Calculated properties

the gas-phase ligand exchange VCl4 + Zn(C2H5)2 → V(C2H5)Cl3 + Zn(C2H5)Cl was studied in r2SCAN-D4//ωB97X-D3(BJ) (remark: not checked against measurements), where its ΔH of reaction at 298 K equals -45.5 kJ mol⁻¹. Within r2SCAN molecular dynamics, the recoil ejection of SiHCl from the surface of Si(100)-(2×1), with one H on each dimer atom, then modified (added HCl: 2.5 per nm²) (kick along the outward normal to the group SiHCl as a whole, which has 2 Si-Si bonds to the surface and whose Si lies 3.12 Å below the highest atom, 1.18 nm² cell at 0 K, one trajectory after a recoil of 7.115 eV) is found to have a backward pull on the SiHCl unit 12.81 fs into the trajectory of 3.09 eV/Å, a backward pull on the SiHCl unit 25.02 fs into the trajectory of 3.61 eV/Å, a backward pull on the SiHCl unit 40.3 fs into the trajectory of 3.53 eV/Å, a backward pull on the SiHCl unit 60.1 fs into the trajectory of 2.60 eV/Å, a backward pull on the SiHCl unit 97.5 fs into the trajectory of 0.25 eV/Å and a backward pull on the SiHCl unit 143.7 fs into the trajectory of 0.03 eV/Å. Within PBE0-D3(BJ)/SMD//B3LYP-D4, the aqueous-phase reaction between NH$_{2}$OH and SiH$_{3}$(GeH$_{3}$) forming GeH$_{3}$(ONH$_{2}$) and SiH$_{4}$ (1 mol dm⁻³ in pure water, undissociated forms, no explicit solvent) (remark: checked against only a few measurements) is found to have a G(products) − G(reactants) at 25 °C of 12.1 kJ mol⁻¹. Within DD-PBE0 on HSE06 geometries, a C–B defect pair (C$_\text{i}$–B$_\text{C}$) in diamond (C) (spin-1/2 center with charge 0, near-Cs symmetry) is found to have a total spin population on the B atoms of 0.01 electrons and a total spin population on the C atoms of 0.99 electrons. Within r2SCAN ΔSCF on r2SCAN+rVV10 geometries, a B atom (in BCl2; bonded to 2 Cl, and to Si of the surface) of the adsorbed product of the step Si-H* + BCl3 → Si-BCl2* + HCl on (2×1)-reconstructed Si$_{0.5}$Ge$_{0.5}$(100) with each dimer atom capped by a single H (surface coverage 0.82 nm⁻²) (remark: not checked against measurements; one random arrangement of the alloy; the product may have lower forms) is found to have an initial-state contribution to the boron 1s chemical shift from boron with 3 bonded chlorine neighbours in BCl$_{3}$ vapour of -1.42 eV. A Li–Zn defect pair (Li$_\text{i}$–Zn$_\text{Ga}$) in GaN (minimum-energy configuration at every charge state) was studied in DD-r2SCAN (remark: not checked against measurements), where its lowest eigenvalue of the elastic dipole tensor in charge state 0 (positive for lattice expansion) equals 6.6 eV, its intermediate eigenvalue of the elastic dipole tensor in charge state 0 (positive for lattice expansion) equals 7.2 eV and its largest eigenvalue of the defect force-dipole tensor at charge 0 (positive when the defect expands the lattice) equals 8.2 eV. the reaction Ir(hfac)(CO)2* → Ir(hfac)(CO)* + CO* on Ir(111) precovered with 4.3 C2H5 per nm² (1.61 nm² cell, hfac: hexafluoroacetylacetonate) was studied in harmonic transition-state theory on r2SCAN+rVV10//rev-vdW-DF2 (remark: the same calculation in rev-vdW-DF2 missed its lab check on clean surfaces' barriers; may be too fast, as any rise to the separated fragments isn't counted), where its log10 of the forward rate constant in s⁻¹ at 200 °C equals 9.9, its log10 of the forward rate constant in s⁻¹ at 300 °C equals 10.4 and its log10 of the forward rate constant in s⁻¹ at 400 °C equals 10.8. Within r2SCAN+rVV10, rocksalt-structured GaN with 16.7% of its cation sites taken by Be and 16.7% by Si (zero stress, one Ga$_{32}$Be$_{8}$Si$_{8}$N$_{48}$ special quasirandom structure (SQS)) is found to have a Ga effective coordination number of 5.6, a mean bond length at Ga sites of 2.075 Å, a Si effective coordination number of 5.5, a mean bond length at Si sites of 1.913 Å, a Be effective coordination number of 3.0 and a mean bond length at Be sites of 1.704 Å. europium-doped ZrO$_{2}$ in the polar Pca2_1 phase, Eu on 6.25% of cation sites with compensating V_O on 1.56% of O sites (unstressed, a single quasi-random Zr$_{30}$Eu$_{2}$O$_{63}$ supercell, uniform P reversal in which polar and spacer layers trade places) was studied in DFT-LDA (remark: the same calculation in r2SCAN+rVV10 missed its lab check; real films switch at far lower fields), where its intrinsic coercive field from the maximum slope of the switching path, forward equals 7.8 MV/cm and its intrinsic coercive field from max. dE/dP along the path, backward switching equals 6.4 MV/cm. A free-standing 5.1 nm thick (0001) film of Ti [P63/mmc] (22 atomic layers) was studied in RPBE on rescaled r2SCAN geometries (remark: functionals differ widely on its moments), where its max. site magnetic moment equals 0.71 μ_B, its lowest site magnetic moment (largest moment taken as positive) equals -0.71 μ_B and its summed site magnetic moments Σm_i per 22-atom cell equals 0.00 μ_B. Within HISS, interstitial O near the interface of amorphous SiO$_{2}$ on amorphous InGaZnO$_{4}$ (model 2) (6.3 Å into the amorphous InGaZnO4 from interface 2, bonded to 1 Ga + 1 In + 1 Zn at charge +2, bonded to 1 Ga + 1 In + 1 Zn at charge -2) (remark: one site in one model; the defect moves or rebonds away from this site; not converged with the cell's size; its depth differs with its charge; the same calculation in HSE06 missed its lab check) is found to have a defect effective U parameter centered on charge state -1 of -1.02 eV. a slab model of the cubic ZrO$_{2}$ (111) surface (Fm-3m, free-standing, 5 cation layers) (+3% biaxial in-plane strain, bare slab, symmetry-preserving) was studied in r2SCAN+rVV10 (remark: not checked against measurements; keeps its phase only while its symmetry is held), where its longitudinal surface stress along the 7.40 Å edge of the surface cell (negative if compressive) equals 5.27 N/m, its surface stress f$_{⊥}$ (perpendicular to the 7.40 Å cell edge, positive for tension) equals 5.26 N/m and its magnitude of the shear component of the surface stress along the 7.40 Å axis equals 0.01 N/m. thermal ALD growth of Mo on the Mo(321) surface by alternating pulses of CpMo(η3-allyl)(CO)2 and HCOOH (doses: 10 Pa for 2 s then 100 Pa for 10 s, with 5 s purges) was studied in a mean-field microkinetic model on r2SCAN+rVV10//rev-vdW-DF2 (worse than guessing on published processes) (remark: this model missed its lab check; every site acts as a step edge in the model; the precursor already loosens a ligand as it lands; the model has no sink for the precursor's carbon, so any that stays limits growth; saturation is unsure, as dense layers rebuild the surface; self-limited growth), where its net number of Mo atoms deposited per unit area per cycle at 400 °C equals 3.0 atoms/nm². Within r2SCAN meta-GGA, an O atom (bonded to 1 In, 1 Ga and 2 Zn; 3.94 Å from the defect) at an O vacancy holding two H (charge +2; as one H on metal and a hydroxyl; the missing O was bonded to 2 In and 2 Zn; nearest metals In at 2.1 Å, In at 2.2 Å, Zn at 2.6 Å, Zn at 3.1 Å and Zn at 3.2 Å) in amorphous InGaZnO_x (In/Ga/Zn molar ratio 2/1/3) (remark: such values missed their lab check; a learned potential made the glass) is found to have an electric quadrupole coupling constant C_Q of the O-17 nucleus of 3.22 MHz and an EFG tensor asymmetry of 0.22. A Nb substitutional on Sc (NbSc) in ordered Sc$_{0.125}$Al$_{0.875}$N [Cm] (ordered phase of the alloy) was studied in HSE06 hybrid DFT, where its most positive stable charge state equals 2 e and its minimum stable charge state equals -1 e. polar orthorhombic (Pca2_1) HfO$_{2}$, Ca on 3.12% of cation sites, compensating O vacancies on 1.56% of O sites, uncompensated O vacancies on 3.12% of O sites (0 GPa, Hf$_{31}$CaO$_{61}$ quasirandom supercell, single configuration, single domain, 1-axis on the long axis, 3-axis on the polarization vector as defined from cubic fluorite) was studied in r2SCAN+rVV10 (remark: not checked against measurements), where its C11 equals 379 GPa, its C22 equals 384 GPa, its C33 equals 377 GPa, its C23 equals 129 GPa, its C13 equals 118 GPa and its C12 equals 151 GPa. Within r2SCAN-D4//ωB97X-D3(BJ), an intermediate of the gas-phase protolysis Ir(hfac)(CO)2 + HI → IrI(CO)2 + Hhfac (singlet, whose only reacting bonds are the old Ir-O and the new Ir-I; Hhfac: hexafluoroacetylacetone (enol), hfac: hexafluoroacetylacetonate) (remark: not checked against measurements) is found to have a relative enthalpy ΔH at 298 K (isolated reactants taken as zero) of -74.0 kJ mol⁻¹. the reaction H$_{2}$O$_{2}$ + Sc(OH)$_{2}$(NHScCl$_{2}$(H$_{2}$O))(H$_{2}$O) → ScCl$_{2}$(OOH)(H$_{2}$O) + Sc(OH)$_{2}$(NH$_{2}$)(H$_{2}$O) in water (1 mol dm⁻³ in pure water, undissociated forms, no explicit solvent) was studied in r2SCAN-D4/SMD//B3LYP-D4 (remark: checked against only a few measurements), where its G(products) − G(reactants) at 25 °C equals -67.0 kJ mol⁻¹. A vacancy–Ag defect pair (VO–AgZn) in ZnO (spin-polarized, total moment 0 μB at charge state +1 and 1 μB at charge state 0) was studied in r2SCAN + one-dimensional multiphonon theory with HSE06 coupling (remark: one charge is never the lowest (negative U); near or past the s-wave limit, so it only shows fast capture; such values missed their lab check badly, and real capture can be far faster), where its σ$_{n}$(T = 300 K) for direct multiphonon capture of an electron at a defect of charge +1 equals 1.1e-12 cm². a bilayer of boron phosphide on MoSSe (Se-Mo-S from the bottom) midway between AbA Bc and AbA Ca stacking (sites lettered from the bottom, anions in capitals, strained to a common lattice) was studied in HSE06-D3(BJ) on r2SCAN+rVV10 geometries (remark: not checked against measurements; sensitive to the layer spacing, which this method didn't relax), where its relative energy with respect to AbA Bc stacking equals 32.96 meV per unit cell. Within PBEsol on HSE06 geometries, an Os substitutional on Ti (OsTi) in rutile (TiO$_{2}$) (charge -1, spin 1/2, about C2h symmetry, nucleus: Ti with 6 O at 1.93 to 2.03 Å, 3.58 Å from the atom with the most spin, mean of 4 alike) (remark: not checked against measurements) is found to have a C$_{Q}$(⁴⁷Ti) of -17.1 MHz. Within HISS, a Ge dangling bond (backed by two Ge and one Si) with N in place of the Ge near the interface of SiO2 on relaxed Si0.25Ge0.75(001) (0.5 Å into the Si0.25Ge0.75 from interface 2) (remark: one site in one model; shallow levels aren't counted) is found to have a thermodynamically stable charge state for all Fermi levels in the Si$_{0.25}$Ge$_{0.75}$ gap of 0.00 e. Within r2SCAN meta-GGA, a freestanding nanowire (growth direction [100], diameter 0.62 nm) of Al$_{3}$Zr [I4/mmm] (Strukturbericht D0₂₃, 7 atoms per translational repeat, stoichiometry Al$_{5}$Zr$_{2}$) is found to have a proportion of bulk bonds up to 3.4 Å long missing from the unrelaxed as-cut structure of 48 % and a fraction of undercoordinated atoms in the ideal bulk-cut structure of 100 %. Within rev-vdW-DF2, the band of the Mo-O stretch of O bonded to Hf and Mo (one mode per cell) at the reacting site after the step O-MoF5* + H2O → O-MoF4(OH)* + HF (earlier: MoF6 binds at O-H and loses F as HF) on hydroxylated monoclinic HfO2(-111), with 2.3 terminal OH and 2.3 bridging OH per nm² (1.3 nm² cell) (remark: not checked against measurements; other bonds also changed, which the equation doesn't show; the product may have lower forms) is found to have an I$_{IR}$ per cell (E ⊥ surface) of 0.8 km/mol. Within r2SCAN ΔSCF on r2SCAN+rVV10 geometries, a surface O atom (bonded to 2 Al, and to Si of the adsorbate; 0.1 Å above the adsorbate-free surface's top heavy atom; one of 2 alike) beside the adsorbed product of the step O-H* + O-Si(SiCl3)Cl2* → (O)2Si(SiCl3)Cl* + HCl (earlier: Si2Cl6 binds at O-H and loses Cl as HCl; SiCl3 = trichlorosilyl) on hydroxylated α-Al$_{2}$O$_{3}$(0001) surface with 15.3 bridging OH groups per nm² (surface coverage 0.73 nm⁻²) (remark: its lab check passed, but had no case like this; the product may have lower forms) is found to have an E$_{B}$(O 1s) (adsorbate-free surface E$_{vac}$ = 0, calibrated to one experimental line) of 535.06 eV, a ΔBE(O 1s) vs. the substrate peak of 0.82 eV, an initial-state contribution to the substrate-referenced oxygen 1s binding-energy shift of 0.65 eV and a core-hole screening contribution to the O 1s BE shift relative to the substrate signal of 0.17 eV. Within r2SCAN with semicore states, an O atom (bonded to 3 Ga at 1.85 to 1.90 Å) in a-Ga$_{2}$O$_{3}$ (sample 5, generated by quenching, no defect introduced) (remark: such values missed their lab check; a learned potential made the glass) is found to have an electric quadrupole coupling constant C_Q of the O-17 nucleus of 6.18 MHz. gaseous nacnac (name: the neutral radical of the N,N'-dimethyl-2,4-pentanediiminato ligand) was studied in G0W0@ωB97X-D3(BJ)//ωB97X-D3(BJ) (remark: not checked against measurements), where its binding energy of occupied level 7 counted down from the HOMO, degenerate levels counted once equals 11.1 eV, its binding energy of occupied level 8 counted down from the HOMO, degenerate levels counted once equals 11.8 eV, its binding energy of occupied level 9 counted down from the HOMO, degenerate levels counted once equals 12.8 eV, its binding energy of occupied level 10 counted down from the HOMO, degenerate levels counted once equals 13.1 eV, its binding energy of occupied level 11 counted down from the HOMO, degenerate levels counted once equals 13.6 eV and its binding energy of occupied level 12 counted down from the HOMO, degenerate levels counted once equals 14.1 eV. the splitting of surface-bound Si$_{2}$H$_{6}$ into adsorbed SiH$_{3}$SiH$_{2}$ and one hydrogen adatom on the silicon-terminated (111) face of NiSi$_{2}$ precovered with 15.6 nickel atoms per square nanometer (supercell area of 1.15 nm²) was studied in optB88-vdW//rev-vdW-DF2 (remark: not checked against measurements; the surface itself rearranges; an adsorbate has partly split), where its energy change of the surface reaction, each species adsorbed on its own equals 0.08 eV. Within optB88-vdW//rev-vdW-DF2, MoBr4 adsorbed on Si-terminated tetragonal MoSi2(112) precovered with 7.3 H per nm² (1.24 nm² cell) (remark: the same calculation in rev-vdW-DF2 missed its lab check on clean surfaces; the surface itself rearranges; the layer rearranges into a higher form than its reference, and a lower one may exist) is found to have an adsorption energy ΔE$_{ads}$ (exothermic negative) of -1.74 eV. The band of the C-C stretch of CH3 bonded to C (mixed with the C-C stretch of C bonded to three C and Ru; the lower in wavenumber of 2 such; one mode per cell) at the reacting site after the step Ru(dmbd)(CO)3 → Ru(dmbd)(CO)2* + CO* (dmbd = 2,3-dimethylbutadiene) on bare W(110) surface (1.1 nm² surface cell) was studied in DFT (PBEsol) (remark: such values missed their lab check in r2SCAN+rVV10; the product may have lower forms), where its harmonic frequency equals 723 1/cm. Within r2SCAN on r2SCAN+rVV10 geometries, reacted F2 (split into 2 × F (on Cu)) on pristine Cu(100) (surface coverage 0.99 nm⁻²) (remark: other products may be lower) is found to have a work function (WF) of the surface with the adsorbed species of 5.14 eV. the gas-phase dissociative ionization e⁻ + Ge(hmds)2 → Ge(hmds)⁺ + hmds + 2 e⁻ (hmds: bis(trimethylsilyl)amido) was studied in r2SCAN-D4//ωB97X-D3(BJ) (remark: not checked against measurements), where its thermochemical threshold at 0 K equals 9.04 eV.